Sn2TiS6, sheet by DFT-PBE -> mean distance to the nearest neighbour 2.506 Å, height between the outermost atoms 2.887 Å, lattice constant a 6.298 Å, mean distance from the Ti site to its 6 nearest neighbours 2.484 Å
Cs4InVP4 in I222, orthorhombic, +2.25% shear strain between [010] and [100] by DFT-PBE -> mean distance to the nearest neighbour 2.792 Å, shortest distance from P to its first shell of neighbours 2.320 Å, longest distance from P to its first shell of neighbours 2.598 Å
FePI in Pmn21, orthorhombic, +2% uniaxial strain along [010], other dimensions held by DFT-PBEsol -> mean distance to the nearest neighbour 2.362 Å
CdZnF4 in I41/a, tetragonal, on the lattice of CaZnF4 by DFT-PBE -> mean distance to the nearest neighbour 2.029 Å, mean distance from the Cd site to its 8 nearest neighbours 2.387 Å
NbAlC2 in P4/mmm, tetragonal, on the lattice of HfAlC2 by DFT-PBEsol -> mean distance to the nearest neighbour 2.219 Å, mean distance from the Nb site to its 6 nearest neighbours 2.241 Å
BaCaFeNbO6 in F-43m, cubic, on the lattice of SrCaFeNbO6 by DFT-PBE -> mean distance to the nearest neighbour 2.118 Å, mean distance from the Ba site to its 12 nearest neighbours 2.778 Å
Rb2NaSbCl6 in Fm-3m, cubic, on the lattice of Rb2CuSbCl6 by DFT-r2SCAN -> mean distance to the nearest neighbour 2.775 Å, mean distance from the Na site to its 6 nearest neighbours 2.557 Å
Heusler MnPd2Ge, +3% biaxial strain in the (001) plane, other dimensions held by DFT-PBEsol -> mean distance to the nearest neighbour 2.704 Å, shortest distance from Pd to its first shell of neighbours 2.704 Å, longest distance from Pd to its first shell of neighbours 2.704 Å
La2NiS4 in I4/mmm, tetragonal, -3% uniaxial strain along [001], other dimensions held by DFT-PBE -> mean distance to the nearest neighbour 2.610 Å, shortest distance from Ni to its first shell of neighbours 2.349 Å, longest distance from Ni to its first shell of neighbours 2.349 Å
InAlPAs in R3m, rhombohedral, on the lattice of InAlPSb by DFT-PBEsol -> mean distance to the nearest neighbour 2.573 Å, mean distance from the As site to its 4 nearest neighbours 2.625 Å
LuAu in Pm-3m, cubic, on the lattice of MgAu by DFT-PBEsol -> mean distance to the nearest neighbour 2.820 Å, mean distance from the Lu site to its 8 nearest neighbours 2.820 Å
FeCoPtNi5 in P4/mmm, tetragonal, +2.4% uniaxial strain along [110], other dimensions held by DFT-PBE -> mean distance to the nearest neighbour 2.524 Å, shortest distance from Ni to its first shell of neighbours 2.517 Å, longest distance from Ni to its first shell of neighbours 2.608 Å
Al4P2AsSb in Pmm2, orthorhombic, +3% uniaxial strain along [001], other dimensions held by DFT-PBEsol -> mean distance to the nearest neighbour 2.458 Å, shortest distance from Al to its first shell of neighbours 2.429 Å, longest distance from Al to its first shell of neighbours 2.643 Å
Lu2ScMg9 in P-3m1, trigonal, on the lattice of Lu2ScTl9 by DFT-PBE -> mean distance to the nearest neighbour 3.322 Å, mean distance from the Mg site to its 12 nearest neighbours 3.348 Å
Ag2Cu2Al in Immm, +2.4% biaxial strain in the (100) plane, other dimensions held by DFT-r2SCAN -> mean distance to the nearest neighbour 2.690 Å, shortest distance from Al to its first shell of neighbours 2.788 Å, longest distance from Al to its first shell of neighbours 2.965 Å
Ag2CoSn in P4/nmm, tetragonal, +2.4% shear strain between [001] and [110] by DFT-PBEsol -> mean distance to the nearest neighbour 2.673 Å, shortest distance from Co to its first shell of neighbours 2.564 Å, longest distance from Co to its first shell of neighbours 2.889 Å
Pb3HgSe4 in R3m, rhombohedral, on the lattice of Cd3HgSe4 by DFT-PBEsol -> mean distance to the nearest neighbour 2.758 Å, mean distance from the Pb site to its 4 nearest neighbours 2.811 Å
K4ZnP2 in R-3m, on the lattice of K4CdP2 by DFT-PBEsol -> mean distance to the nearest neighbour 2.872 Å, mean distance from the Zn site to its 2 nearest neighbours 2.215 Å
Rb3Bi in P63/mmc, hexagonal, on the lattice of Cs3Bi by DFT-r2SCAN -> mean distance to the nearest neighbour 3.825 Å, mean distance from the Rb site to its 12 nearest neighbours 4.320 Å
β-Ag2Te in P21/c, +3% shear strain between [010] and [100] by DFT-r2SCAN -> mean distance to the nearest neighbour 2.864 Å, shortest distance from Te to its first shell of neighbours 2.861 Å, longest distance from Te to its first shell of neighbours 3.239 Å
HfZrSn2Te8, sheet by DFT-r2SCAN -> mean distance to the nearest neighbour 2.901 Å, height between the outermost atoms 3.625 Å, lattice constant a 4.039 Å, lattice constant b 14.32 Å, mean distance from the Te site to its 3 nearest neighbours 2.934 Å
Ga2InAsSb2 in I-4m2, +4.5% shear strain between [001] and [110] by DFT-PBEsol -> mean distance to the nearest neighbour 2.805 Å, shortest distance from Sb to its first shell of neighbours 2.848 Å, longest distance from Sb to its first shell of neighbours 3.042 Å
SbGaB2N4 in Amm2, orthorhombic, on the lattice of AlGaB2N4 by DFT-PBEsol -> mean distance to the nearest neighbour 1.643 Å, mean distance from the Sb site to its 4 nearest neighbours 2.043 Å
divanadium carbide in P-3m1, trigonal, on the lattice of Ta2C by DFT-PBE -> mean distance to the nearest neighbour 2.083 Å, mean distance from the V site to its 3 nearest neighbours 2.083 Å
NbW2MoSe8 in Pmm2, -3.6% uniaxial strain along [001], other dimensions held by PBE+D3(BJ) -> mean distance to the nearest neighbour 2.518 Å, shortest distance from W to its first shell of neighbours 2.509 Å, longest distance from W to its first shell of neighbours 2.539 Å
CrTiCN in Cm, monoclinic, +3.6% uniaxial strain along [010], other dimensions held by DFT-PBE -> mean distance to the nearest neighbour 2.078 Å, shortest distance from C to its first shell of neighbours 2.054 Å, longest distance from C to its first shell of neighbours 2.166 Å
InGaAlN3 in Cm, monoclinic, +1.12% shear strain between [001] and [010] by DFT-PBE -> mean distance to the nearest neighbour 1.958 Å, shortest distance from In to its first shell of neighbours 2.110 Å, longest distance from In to its first shell of neighbours 2.175 Å
gallium selenide, sheet, on the lattice of GaTe by DFT-PBE -> mean distance to the nearest neighbour 2.545 Å, height between the outermost atoms 4.561 Å, mean distance from the Se site to its 3 nearest neighbours 2.595 Å
WSnS4 in Cmmm, on the lattice of VSnS4 by DFT-PBEsol -> mean distance to the nearest neighbour 2.380 Å, mean distance from the W site to its 6 nearest neighbours 2.364 Å
Cu3Au-type VPt3, -1.5% biaxial strain in the (111) plane, other dimensions held by DFT-PBE -> mean distance to the nearest neighbour 2.728 Å, shortest distance from Pt to its first shell of neighbours 2.728 Å, longest distance from Pt to its first shell of neighbours 2.756 Å
NbMoS3 in P21/m, +2.25% shear strain between [001] and [010] by DFT-r2SCAN -> mean distance to the nearest neighbour 2.419 Å, shortest distance from S to its first shell of neighbours 2.331 Å, longest distance from S to its first shell of neighbours 2.791 Å
Pt in Fm-3m, -1.5% biaxial strain in the (001) plane, other dimensions held by DFT-PBE -> mean distance to the nearest neighbour 2.763 Å, shortest distance from Pt to its first shell of neighbours 2.763 Å, longest distance from Pt to its first shell of neighbours 2.785 Å